First-principles data

Within DFT-LDA, CuGa3Bi2Te2 (space group P-4m2) is found to have a volume of 28 Å³ per atom.

Within DFT (PBEsol), SnCuAu2 (space group #6) is found to have a density of 13.39 g/cm³, a mean distance to the nearest neighbour of 2.725 Å, a lattice constant a of 3.137 Å, a lattice constant b of 4.152 Å, a lattice constant c of 5.488 Å and a β of the conventional cell of 90.33 °.

PbSn2GeSe8 (space group #10) was studied in rVV10 (remark: without LO-TO splitting), where its highest zone-center phonon frequency equals 182 cm⁻¹.

Within r2SCAN+D3(BJ)-ATM+SOC, Zn4In3Pd (space group #123) is found to have a theoretical band gap of 0.0 eV.

Within DFT (PBEsol), titanium monosilicide (TiSi) (space group #63) (remark: without LO-TO splitting) is found to have a highest zone-center phonon frequency of 463 cm⁻¹.

Within DFT (PBEsol), YRhIn2 (space group Cmcm) (+0.8% biaxial strain in the (100) plane) is found to have a density of states within about 0.2 eV of the Fermi level of 0.565 states/eV per atom, an energy relative to the unstrained cell of 0.830 meV/atom and a mean in-plane stress, positive in tension of 0.656 GPa.

AuBa2Si (space group #160) was studied in DFT (PBEsol), where its resistivity at 300 K equals 78 μΩ cm.

Within HSE06 hybrid DFT, ZnBeTe2 (space group #115) (-0.75% uniaxial strain along [001]) is found to have a theoretical smallest direct gap of 2.814 eV.

Pt2Ti (space group #71) was studied in HSE06 hybrid DFT, where its bulk modulus equals 238 GPa.

Al3Ti6C2N (space group #8) (+2.4% biaxial strain in the (010) plane) was studied in HSE06 hybrid DFT, where its lowest optical phonon at the zone centre (negative if imaginary) equals 157.6 cm⁻¹.

SrBiSbSnO6 (space group R3) was studied in r2SCAN meta-GGA, where its mean electron effective mass equals 0.91 electron masses.

Within r2SCAN meta-GGA, cubic perovskite strontium ferrate(IV) is found to have a lowest optical phonon at the zone centre (negative if imaginary) of 169.2 cm⁻¹.

Within LAK, BiIrTe (space group #198) is found to have a volume of 25 Å³ per atom.

Within DFT (PBEsol), BiSr2Br2 (space group #139) is found to have a lowest optical phonon at the zone centre (negative if imaginary) of 28.00 cm⁻¹.

CuAgHgGeSe3Te (space group P1) was studied in optB88-vdW (remark: doubtful: it includes the strain energy of another functional's geometry), where its energy of mixing from Ag2HgGeSe3Te and Cu2HgGeSe3Te in the Cm structure equals -1.968 meV/atom.

Within r2SCAN meta-GGA, PtCo3N (space group #221) (-1% biaxial strain in the (001) plane) is found to have a lowest optical phonon at the zone centre (negative if imaginary) of 123.9 cm⁻¹.

ordered Mg0.4Zn0.6S0.2Te0.8 (space group #160) (+1.5% biaxial strain in the (11-20) plane, other dimensions held) was studied in HSE06 hybrid DFT, where its theoretical band gap equals 2.0 eV.

Within HISS, Ruddlesden-Popper Fe2Sr3O6 (space group #139) (remark: not the ground state) is found to have a largest spin moment on one atom of 4.069 μB.

Sc4As3S (space group Cmmm) was studied in HISS, where its density of states within about 0.4 eV of the Fermi level equals 0.200 states/eV per atom.

In3HfSc2 (space group #123) was studied in DFT (PBEsol), where its volume equals 21 Å³ per atom.

Within HSE06+D3(BJ), Y2H2SeS3 (space group #6) (+1.5% uniaxial strain along [010]) is found to have a lowest optical phonon at the zone centre (negative if imaginary) of 55.16 cm⁻¹.

Within PET-OMat-S (machine-learned potential), Hf4SiC2S (space group #187) is found to have a volume of 15 Å³ per atom.

Within HISS, BiYMn2O6 (space group #146) (remark: doubtful) is found to have a hole mass (harmonic mean over directions) of 0.845 m_e.

Rh2MnTa (space group #123) was studied in DFT (PBEsol), where its longitudinal speed of sound in a polycrystal equals 5.500 km/s, its transverse speed of sound in a polycrystal equals 3.026 km/s and its elastic Debye temperature equals 417.7 K.